DFT results

Formula & System & Functional & Mean Bader charge on Er atoms [e] & Mean Bader charge on Hf atoms [e] & Mean Bader charge on O atoms [e] \\
\hline
HfO2 (polar orthorhombic Pca2₁) doped with Er on 6.25% of the cation sublattice and charge-balanced by vacancies on 1.56% of O sites & -2% biaxial strain relative to the polar phase's (111) plane, lowest-energy orientation for this phase, one Hf30Er2O63 SQS cell & r2SCAN+rVV10 & 2.19 & 2.72 & -1.37 \\